Computed values

ordered Sr2SnSb1.5P0.5 (Cm) / HSE06 hybrid DFT / formation energy -0.80 eV atom⁻¹
cadmium aluminum telluride CdAl2Te4 (P-42m), Ge_Al defect, 1 of 8 replaced / HSE06 hybrid DFT / theoretical E_LUMO − E_HOMO 0.294 eV / maximum spin magnetic moment on a single atom 0.108 μB
B2 PdCu, Si_Cu defect, 12.5% Si doping / HSE06 hybrid DFT / electronic density of states near the Fermi level (within about 0.4 eV) 0.169 states/eV per atom
NbNi2Al (P4/mmm), (110) surface, 17.6 Å film / r2SCAN meta-GGA / average nearest-neighbor distance ⟨d_NN⟩ 2.487 angstrom / slab thickness between the outermost nuclei 16.00 angstrom / minimum atomic pair distance r_min 2.342 angstrom
anti-Th3P4-type Gd4Sb3, Sn_Sb defect, 1 of 12 replaced / HSE06 hybrid DFT / electronic density of states near the Fermi level (within about 0.4 eV) 0.296 states/eV per atom / spin polarization around the Fermi energy 87.62 % / total spin moment per cell 123 μB / maximum spin magnetic moment on a single atom 7.448 μB
InSnO3 (P-31m) / AM05 (remark: doubtful: it includes the strain energy of another functional's geometry) / formation energy -1.37 eV atom⁻¹
Cd3SeTe2 (Cc) / r2SCAN meta-GGA / cell length a 7.855 angstrom / unit cell dimension b 13.61 angstrom / c lattice constant 7.851 angstrom
Sr2Ca3LaTe6 (C2/m), neutral La-on-Sr antisite, 36-atom cell, from the pure elements / r2SCAN meta-GGA / defect formation energy 0.61 eV
beryllium cadmium gallium selenide Be4Cd11GaSe16 (I-42m) / r2SCAN+D3(BJ) / theoretical widest DOS gap near the Fermi level E_F 1.421 eV / theoretical E_LUMO − E_HOMO 0.000 eV
Mg6STe4Se (C2) / r2SCAN meta-GGA (remark: doubtful) / m_h* (harmonic average over directions) 0.579 m₀
Ca3Sc2HfAs6 (C2/m), (010) surface, 17.7 Å film / DFT-LDA / electronic density of states near the Fermi level (within about 0.2 eV) 0.246 states/eV per atom
lanthanum niobium oxide La2NbO5 (I4/m), neutral V_O defect (next to 1 Nb), supercell size: 32 atoms / N12 / theoretical widest DOS gap near the Fermi level E_F 0.802 eV / theoretical E_LUMO − E_HOMO 0.000 eV
Rh8Cu (I4/mmm), (110) surface, 16.9 Å film / HSE06 hybrid DFT / theoretical band-gap energy 0.00 eV
lead cadmium tin telluride Pb3CdSn3Te7 (P1), neutral Te_Pb defect (site 2 of 3), supercell size: 28 atoms / r2SCAN meta-GGA (remark: doubtful: the cells may differ in a second way, such as a distortion that only some of them made, so their differences needn't come from the stated change) / mean outward displacement of first-shell atoms from the defect site -0.001 angstrom / displacement d_max of the most displaced host atom 0.448 angstrom
Hf9Zr3N5F (P-1), close pair / HISS / electronic density of states near the Fermi level (within about 0.4 eV) 0.335 states/eV per atom
magnesium cobalt nickel carbide MgCoNi2C (P4/mmm), neutral V_Co defect, supercell size: 30 atoms / DFT (PBEsol) / electronic density of states near the Fermi level (within about 0.4 eV) 0.633 states/eV per atom
Rb2TeCl2Br4 (101) (I4/m), thickness t = 6.1 Å / r2SCAN+D4 / theoretical E_g^dir 2.764 eV
In6AsSb5 (Amm2) / DFT (PBEsol) / electronic density of states near the Fermi level (within about 0.4 eV) 0.358 states/eV per atom / G_VRH 20.08 GPa / polycrystalline Young's modulus (Hill) 52.98 GPa / polycrystalline Poisson's ratio ν (Hill average) 0.319 / longitudinal wave speed c_L in a polycrystal 3.240 km/s / transverse sound velocity v_t of the polycrystalline aggregate 1.669 km/s
CuAgHPS4 (P1) / r2SCAN meta-GGA / mass per unit volume 3.749 g/cc / average nearest-neighbor distance ⟨d_NN⟩ 1.952 angstrom / cell length a 5.435 angstrom / unit cell dimension b 5.538 angstrom / c lattice constant 6.146 angstrom / mean bond length at the Ag site for 4-fold coordination 2.571 angstrom
yttrium manganese iron germanide YMnFeGe2, (100)-oriented film, approximately 8 Å thick, with Cr on the outermost Mn sites / HSE06 hybrid DFT / magnetic moment per atom 1.23 Bohr magnetons per atom
CaIr2Zn4 (I4/mmm), neutral Ir vacancy, 28-atom cell, from the pure elements / HSE06 hybrid DFT (remark: doubtful: it includes the strain energy of another functional's geometry) / defect formation energy 1.99 eV
NaCl-type neptunium monotelluride (110), thickness t = 8.6 Å / r2SCAN meta-GGA / surface energy 0.42 J/m²
BaCuBSe3 (C2/m), (001) surface, 7.1 Å film / r2SCAN+D4+SOC (remark: doubtful: it includes the strain energy of another functional's geometry) / surface energy 0.25 J/m²
Na2ScO6I (11-20) (R-3), thickness t = 5.5 Å / r2SCAN meta-GGA / IP 5.83 eV
Zr-W-Zn compound Zr4WZn3 (P4/mmm), (110)-oriented surface, thickness t = 11.8 Å / HSE06 hybrid DFT / electronic density of states near the Fermi level (within about 0.2 eV) 0.613 states/eV per atom
Ni-Ag-Al compound Ni2AgAl3 (P4/mmm), (110)-oriented surface, thickness t = 4.1 Å / HSE06 hybrid DFT (remark: doubtful) / work function φ 4.53 eV
Nb-Mo compound NbMo2 (P-3m1), (10-10)-oriented surface, thickness t = 15.5 Å / mBEEF (remark: doubtful: it includes the strain energy of another functional's geometry) / surface energy 2.87 J/m²
Cu3AsS4 (P-43m) / BEEF-vdW / electronic density of states near the Fermi level (within about 0.4 eV) 0.395 states/eV per atom
Sc-Co-Zn compound Sc3CoZn2 (P4/mmm) / r2SCAN meta-GGA / cell length a 3.244 angstrom / c lattice constant 10.01 angstrom
ordered PdIn0.75Al0.25 (110) (P4/mmm), thickness t = 11.1 Å / DFT (PBEsol) / electronic density of states near the Fermi level (within about 0.2 eV) 0.390 states/eV per atom
ordered Ge0.5Si3Sn0.5C3 (Cm), neutral V_C defect (site 4 of 6), supercell size: 28 atoms / MS-B86bl / electronic density of states near the Fermi level (within about 0.4 eV) 0.111 states/eV per atom
Mo8Cr (I4/mmm) / HSE06 hybrid DFT (remark: doubtful: it includes the strain energy of another functional's geometry) / formation energy 0.15 eV atom⁻¹